Calculations on MgPb2Zn5Te8 in #156 with PBE yield a calculated density of 5.486 g/cm^3, an avg. NN distance rNN of 2.746 angstrom, a cell parameter a of 4.429 angstrom, a unit-cell edge length c of 31.84 angstrom and an average Pb-site bond length (4 nearest neighbors) of 3.147 angstrom.